DFT results

| Formula | System | Functional | Result |
|---|---|---|---|
| CCCCC adsorbed on Rh(211) | - | rev-vdW-DF2 | adsorbate net charge from Bader charge analysis -1.15 e; adsorption-induced work function change at a coverage of one adsorbate per 1.07 nm² 0.11 eV; largest harmonic frequency of the adsorbed species 1140 cm⁻¹ |
| C$_{2}$H$_{5}$ on Ru(10$\bar{1}$5) | - | rev-vdW-DF2 | adsorbate net charge from Bader charge analysis -0.19 e; adsorption-induced work function change at a coverage of one adsorbate per 1.35 nm² -0.44 eV; largest harmonic frequency of the adsorbed species 3045 cm⁻¹ |
| AlMe2Cl adsorbed on fluorinated α-Al2O3(0001), with 15.3 bridging F per nm² | non-dissociative adsorption, θ = 0.73 nm⁻² | r2SCAN+rVV10 | Q$_{Bader}$(adsorbate), net 0.04 e; vacuum level shift ΔE$_{vac}$ due to adsorption 0.14 eV |
| BMe3 adsorbed on α-cristobalite SiO2(101) with 4.9 single silanols per nm² | non-dissociative adsorption, θ = 0.61 nm⁻² | r2SCAN+rVV10 | Q$_{Bader}$(adsorbate), net 0.00 e; vacuum level shift ΔE$_{vac}$ due to adsorption -0.10 eV |